With DFT-r2SCAN, we obtain for a neutral Os-site vacancy in OsAl (Pm-3m) (removed Os referred to the pure element) (remark: not checked against measurements) a defect formation energy of 1.54 eV.
Calculations on the etch step (*Si)2(*SiF)SnF + HF(g) → (*Si)(*SiF)SnF2 + *SiH (HF breaking the Sn-Si back bond; Sn in place of the reacting Si atom) on F-Si(100) surface (2×1, 1 F on each dimer atom) (1.18 nm² cell) with r²SCAN+rVV10 (remark: not checked against measurements) yield an adsorption energy before reaction (negative if bound) of -0.67 eV and a reaction energy (from the separated reactants to the product) of 0.00 eV.
With HSE06 ΔSCF on r²SCAN+rVV10 geometries, we obtain for a C atom (in C6H15HfO3; bonded to 3 H and C; one of 4 alike) of the adsorbed product of the step O-Hf(OiPr)3* + H2O → O-Hf(OH)(OiPr)2* + iPrOH (earlier: Hf(OiPr)4 monomer binds at O-H and loses OiPr as iPrOH) on α-cristobalite SiO<sub>2</sub>(101) with 4.9 Q³ silanols/nm² (coverage 0.61 per nm²) (remark: not checked against measurements; the product may have lower forms) a core-level C 1s binding-energy shift (relative to C bonded to 3 H and C in gaseous Hf(OiPr)4) of -0.12 eV.
With ωB97M-V//ωB97X-D3(BJ), we obtain for gaseous H2O (name: water) a O 2p share of the orbital emptied by vertical ionization of 99 % and a root-mean-square radius of the orbital emptied by vertical ionization of 0.8 Å.
With harmonic transition-state theory on RPBE//rev-vdW-DF2, we obtain for the reaction Cu(CH3CH(CH2)CH3)* + H* → Cu* + CH3CH(CH3)CH3* on Al-terminated θ-CuAl2(001) (remark: a lower minimum lies just before the saddle) a log10 of the forward rate constant in s⁻¹ (200 °C, per site at unit coverages) of 4.8, a log10 of the forward rate constant in s⁻¹ (300 °C, per site at unit coverages) of 6.2 and a log10 of the forward rate constant in s⁻¹ (400 °C, per site at unit coverages) of 7.1.
With HSE06 on r²SCAN+rVV10 geometries, we obtain for polar orthorhombic (Pca21) Hf<sub>0.5</sub>Zr<sub>0.5</sub>O<sub>2</sub> with La on 6.25% of the cation sites and F on 3.12% of the anion sites (stress-free, one quasi-random Hf15Zr15La2O62F2 cell, uniform polarization reversal with the polar and spacer layers swapping roles) (remark: the band's highest image may be no saddle; another path to the same state is lower) a calculated band gap (at the transition state) of 6.09 eV.
With optB88-vdW//rev-vdW-DF2, we obtain for Ir(cyclo[C(CHCH3)CHCHCHCH])(chd) adsorbed on Ir(111) (chd: 1,3-cyclohexadiene) (remark: the same calculation in rev-vdW-DF2 missed its lab check) a formation energy (against Ir(s), CH4(g) and H2(g)) of 10.50 eV.
With LAK on r²SCAN geometries, we obtain for an O atom (bonded to 1 In, 1 Ga and 2 Zn; 3.76 Å from the defect) at interstitial H (charge -1; as H on metal; nearest metals Ga at 1.6 Å, Ga at 3.3 Å, Zn at 3.5 Å, Zn at 3.5 Å and Ga at 3.6 Å) in InGaZnO<sub>4</sub> in a low-density amorphous state at 4.75 g/cm³ (remark: such values missed their lab check; a learned potential made the glass; usually not the lowest form at this charge; includes a lasting rearrangement of the glass) a quadrupole coupling C_Q of ¹⁷O of 1.97 MHz.
With r²SCAN-D4/SMD//B3LYP-D4 with no outer waters, we obtain for the aqueous conversion of [Cu(NH3)3(H2O)2]²⁺ (square pyramidal, doublet) to [Cu(NH3)3(H2O)3]²⁺ (octahedral, doublet) (balanced by liquid water) (remark: not checked against measurements) a standard Gibbs energy change at 25 °C of 2.7 kJ/mol.
With scalar-relativistic Hartree-Fock, we obtain for an isolated system of one neutral chromium atom and one neutral niobium atom (lowest electronic state found, relative to the separate atoms) (remark: not checked against measurements) an interaction energy (0.25 Å apart) of 10117.7 eV, an interaction energy (0.3 Å apart) of 6724.7 eV, an interaction energy (0.35 Å apart) of 4473.5 eV, an interaction energy (0.4 Å apart) of 3106.0 eV, an interaction energy (0.45 Å apart) of 2234.3 eV and an interaction energy (0.5 Å apart) of 1638.9 eV.
Calculations on lone potassium atom on a free-standing one-layer 1T-ZrS<sub>2</sub> membrane with two S vacancies, one in each face and as near each other as possible (at the transition state for passing through) with r²SCAN+rVV10 yield a distance from the sheet's mid-plane of 0.12 Å, a Bader charge of K of 0.80 e, a Hirshfeld moment of K of 0.01 μB, a net spin moment of 1 μB, a shortest K-S distance of 2.90 Å and a shortest K-Zr distance of 3.38 Å.
With rev-vdW-DF2, we obtain for adsorbed SiH<sub>3</sub> on Co/Si-terminated CoSi(100) a net Bader charge on the adsorbate of 0.06 e, a work function change on adsorption (one adsorbate per 1.17 nm²) of -0.02 eV and a highest harmonic wavenumber of the adsorbate of 2101 cm-1.